First-principles data

According to r2SCAN, AlN with 33.3% cation-site Y doping in the layered-hexagonal (h-BN-type) phase, layers held planar (Al32Y16N48 SQS supercell, one configuration, coherent with wurtzite (0001) at -1% biaxial strain) (remark: not checked against measurements) has an energy above the wurtzite film of 385.8 meV per formula unit.

At the HSE06 level, N on O's site next to N on O's site in rutile GeO2 (P42/mnm) (charge +1, spin 1/2, about C1 symmetry, nucleus: O with 3 Ge at 1.87 to 1.92 Å, 2.46 Å from the atom with the most spin) (remark: this charge is never the stable one) shows a smallest-magnitude principal value of the ¹⁷O hyperfine tensor of 11.5 MHz, an oxygen-17 hyperfine interaction tensor eigenvalue with the middle absolute value of 12.9 MHz, a largest-magnitude principal value of the ¹⁷O hyperfine tensor of -20.7 MHz and a core spin-polarisation contribution to A_iso(¹⁷O) of 8.90 MHz.

At the PBEsol level, interstitial Au in zinc-blende InP (F-43m) (charge +1) (remark: rough, as an atom is too loosely held to be harmonic) shows an on-site force constant of Au along the softest direction of 1.3 eV/Å², an intermediate principal value of the onsite force-constant tensor Φ_ii of the gold atom of 5.8 eV/Å² and an Au self-force constant along the stiffest principal axis of 5.8 eV/Å².

At the HSE06 on r2SCAN geometries level, a Zn atom (neighbours O at 1.91, 1.99 and 2.00 Å; H at 1.62 Å; nearest metal In at 3.01 Å; 1.62 Å from the defect) at an O vacancy with one H 3.9 Å away (charge -1; as H on metal; the missing O was bonded to 2 In and 1 Zn; the metals nearest to the vacant site are Ga at 1.1 Å, Zn at 1.8 Å, Zn at 2.0 Å, In at 3.3 Å and Zn at 3.4 Å) in a-In–Ga–Zn–O with cation ratio In:Ga:Zn = 3:1:1 (remark: such values missed their lab check; a learned potential made the glass; it may ionize in a larger cell; metals trap two of the electrons, and in HSE06 such forms are almost never as stable as charge +1) shows a ⁶⁷Zn quadrupolar coupling constant C_Q of 16.1 MHz and a η (EFG) of 0.50.

According to r2SCAN+rVV10, a ferroelectric Pca2_1 HfO2(001) film sandwiched between Ti-terminated TiN(111) electrodes under short-circuit conditions (8 cation planes thick, rock-salt TiN strained to fit the film, abrupt single-domain model, polarization counted from cubic fluorite, with 1/2 O removed and 1/2 N added for each outermost cation at its top interface, polarized toward the top interface, planes counted from the interface that the polarization points away from) (remark: not checked against measurements) has an out-of-plane polar cation–anion displacement in cation layer 2 of 0.24 Å, an out-of-plane polar cation–anion displacement in cation layer 3 of 0.25 Å, an out-of-plane polar cation–anion displacement in cation layer 4 of 0.26 Å, an out-of-plane polar cation–anion displacement in cation layer 5 of 0.26 Å, an out-of-plane polar cation–anion displacement in cation layer 6 of 0.25 Å and an out-of-plane polar cation–anion displacement in cation layer 7 of 0.23 Å.

According to transition-state theory on RPBE with r2SCAN+rVV10's prefactor, a single Na adatom on W(100) (remark: the same calculation in r2SCAN+rVV10 missed its lab check on barriers; only a scale, as the barrier is under 3 kT) has a site-to-site jump frequency per path along the second-easiest direction at 400 °C of 1.7e+11 s⁻¹.

At the r2SCAN level, a complex of substitutional Bi and substitutional Sb (Bi_Si–Sb_Si) in diamond cubic silicon (Fd-3m) (M_tot = 0 μ_B at q = +2, M_tot = 1 μ_B at q = +1) (remark: the pair isn't bound at some charges; depends on the cell's size) shows a mass-weighted displacement ΔQ between charge states +2 and +1 of 0.85 amu^½ Å and a largest single-atom relaxation between charge states +2 and +1 of 0.06 Å.

At the HSE06 level, Ca replacing Al (Ca_Al) in cubic gallium aluminum phosphide Ga3AlP4 (P-43m) (chemically ordered alloy, elemental reservoirs (Δμ_i = 0 for all species)) (remark: not checked against measurements) shows an E_form (E_F at midgap) of 1.36 eV, a ground-state defect charge for E_F − E_V = E_g/2 of -1 e and a defect formation energy ΔH_D,q (q = -1, E_F = E_V) of 2.51 eV.

At the r2SCAN level, the Hf vacancy (V_Hf) in HZO (Pc) (net magnetization 0 μB (q = -2), 1 μB (q = -3), metastable geometry for q = -3) (remark: one charge is never the lowest (negative U); one vibration describes it poorly; such values missed their lab check) shows a ħω_eff, charge state q = -2, along the -2/-3 configuration coordinate of 79 meV and a ħω_eff, charge state q = -3, along the -2/-3 configuration coordinate of 48 meV.

At the r2SCAN+rVV10 level, the reaction Zn-O + H2 → Zn-H + H-O of one molecule with one Zn-O bond in amorphous InGaZnO4 (at one 1.99 Å bond picked as typical, with the attacked Zn bonded to 4 O, and the leaving O to 3 Zn and 1 In at angles of 107°, 108° and 126° to the bond, with the molecule beside it, before it reacts) (remark: a learned potential made the glass) shows an attacked-Zn Bader charge of 1.30 e, a Bader effective charge of the departing O atom of -1.28 e, a Bader charge on the attacking H atom of the molecule of -0.02 e and a Bader charge q(H) of the transferred atom of -0.01 e.

According to r2SCAN+rVV10, a C atom (bonded to 3 H and C) of intact adsorbed EtI on pristine cobalt (0001) substrate (at a coverage of 1.19/nm²) (remark: at best metastable, as a reacted form is lower) has a smallest bonded C–H distance of 1.09 Å, a length of the longest carbon–hydrogen bond of 1.10 Å, a C-C bond distance of 1.50 Å and a vertical distance above the highest heavy atom of the adsorbate-free surface of 3.7 Å.

At the PBEsol on r2SCAN geometries level, Ga migration by the vacancy mechanism in TaN (P-6m2) (on N's site, paired with a vacancy of N) (remark: not checked against measurements; activation energies built on it missed their lab check) shows an in-plane migration barrier, (001) plane of 3.79 eV, an upper bound on the migration barrier for three-dimensional diffusion of 6.03 eV and an E_saddle,max (solute hops) − E_min (solute–vacancy pair) of 2.25 eV.